First-principles data

## Sb5GaP5As (space group Pmm2), on the lattice of In5GaP5As
SCAN+rVV10 results
density of states within about 0.4 eV of the Fermi level: 0.463 states/eV per atom

## Ti3V3MoCo (space group R-3)
r2SCAN results
density of states within about 0.4 eV of the Fermi level: 1.092 states/eV per atom

## InNbH5 (space group Imma, no. 74)
PBEsol results
density of states within about 0.4 eV of the Fermi level: 0.326 states/eV per atom

## selenium disulfide (space group Pa-3, no. 205)
SCAN results
density of states within about 0.4 eV of the Fermi level: 0.335 states/eV per atom

## PbMn2N3 (space group Cmcm, no. 63)
LAK results
density of states within about 0.4 eV of the Fermi level: 0.530 states/eV per atom

## SrAu2ZnSn (space group F222, no. 22), F222 ordered phase
r2SCAN results
density of states within about 0.4 eV of the Fermi level: 0.417 states/eV per atom
energy relative to the I-4m2 order: 3.292 meV/atom

## HfSn3S4Te4 (space group C2, no. 5)
PBEsol results
density of states within about 0.4 eV of the Fermi level: 0.363 states/eV per atom

## WMo2SnSe8 (space group P3m1, no. 156), at the lattice parameters of WMo2VSe8
r²SCAN+D3(BJ) results
density of states within about 0.4 eV of the Fermi level: 0.186 states/eV per atom

## CoNi12Cu3 (space group P4/mmm)
PBEsol+SOC results
density of states within about 0.4 eV of the Fermi level: 1.407 states/eV per atom
largest spin moment on one atom: 1.731 μB
largest orbital moment on one atom, in size: 0.078 μB

## ZrNbSe3Te (space group Pm, no. 6), +3% equibiaxial strain in (001)
r²SCAN+rVV10 results
density of states within about 0.4 eV of the Fermi level: 0.563 states/eV per atom
energy relative to the unstrained cell: 18.03 meV/atom
mean in-plane stress, positive in tension: 3.538 GPa

## Zr5As4 (space group P63/mcm, no. 193), at the lattice parameters of Zr5Sb4
PBEsol results
density of states within about 0.4 eV of the Fermi level: 0.626 states/eV per atom

## NbCo2Ag (space group P4/mmm, no. 123), ordered, space group P4/mmm, 33% unlike pairs
r2SCAN results
density of states within about 0.4 eV of the Fermi level: 0.600 states/eV per atom
energy relative to the Fm-3m order: -45.74 meV/atom

## Hf2Cr3Si (space group P63/mmc, no. 194)
HSE06 results
density of states within about 0.4 eV of the Fermi level: 0.648 states/eV per atom

## YMnC2 (space group Cmcm), spins 90° spiral
r2SCAN results
density of states within about 0.4 eV of the Fermi level: 0.345 states/eV per atom
largest spin moment on one atom: 1.887 μB

## Cu4AlInS6 (space group Cm, no. 8), +2% uniaxial strain parallel to [001]
rev-vdW-DF2 results
density of states within about 0.4 eV of the Fermi level: 0.531 states/eV per atom

## CoGe4 (space group P3121, no. 152), at the lattice parameters of RuGe4
BEEF-vdW results
density of states within about 0.4 eV of the Fermi level: 0.344 states/eV per atom